Calculated properties

| formula | symmetry | system | theory | result |
|---|---|---|---|---|
| MgCdSTe | P3m1 | - | PBEsol+D3(BJ) | min. optical phonon freq. at Γ (imag. as negative) 33.39 1/cm |
| CaGeS$_2$ | #6 | - | SCAN+rVV10 | V/N 22 Å³/atom |
| EuAl$_2$GaSi | #107 | - | PBEsol | formation energy from the elements -0.4 eV per atom |
| NbW2Mo9 | Immm | +1.5% biaxial strain in the (010) plane, other dimensions held | r2SCAN+SOC | computed bandgap 0.0 eV |